First-principles data

Formula; Symmetry; Functional; Ag 4d PDOS at EF (states/eV/Ag atom); Zn 3d PDOS at EF (states/eV/Zn atom); Ga 4s PDOS at EF (states/eV/Ga atom); Ga 4p PDOS at EF (states/eV/Ga atom)
AgZnGa2; P4/mmm; DFT-r2SCAN; 0.070; 0.010; 0.11; 0.30